Calculations on HCl-loaded (6.5 per nm²) AlN(10-10) with one OH bound to each top Al and one H bound to each top N (simulation cell with a 0.93 nm² cross-section parallel to the surface) with r²SCAN+rVV10 (remark: a rebuilt layer, which a real surface needn't reach; from a provisional projection; the starting surface has a lower form) yield a mean ICOHP of the intact N–Al back bonds before modification, for surface N bonded to 1 H of the added atoms of -5.68 eV and an avg. ICOHP (N–Al back bonds, intact), after modification, surface N bound to 1 added H of -5.49 eV.